Simulation summary

Formula	Space group	Theory	Average linear CTE at 300 K (r2SCAN) [10⁻⁶/K]	Mean α_L (r²SCAN, 300–1000 K) [10⁻⁶/K]	r2SCAN Grüneisen parameter γ at 300 K	α_V B_T (300 K, r²SCAN) [MPa/K]
PaYCeO₆	Imm2	r2SCAN, quasi-harmonic to first order	9.6	10.7	2.22	5.66